DFT results

* BaGaH5 (P21, no. 4), free holes: r²SCAN + SOC Seebeck coefficient at 900 K (doping 1e+18 per cm³) 675 μV/K, Seebeck coefficient at 900 K (doping 1e+19 per cm³) 477 μV/K, Seebeck coefficient at 900 K (doping 1e+20 per cm³) 285 μV/K, Seebeck coefficient at 900 K (doping 1e+21 per cm³) 125 μV/K